At the r²SCAN+rVV10 level, W(NtBu)2(NMe2)2 adsorbed on α-cristobalite SiO2(101) with 4.9 Si-CH3 per nm² (molecular adsorbate, areal density 0.61 nm⁻²) shows a deformation energy of the surface of 0.01 eV, a deformation energy of the adsorbate of 0.02 eV, an interaction energy of the deformed adsorbate and surface of -0.63 eV and a nonlocal dispersion term of the adsorption energy of -0.51 eV.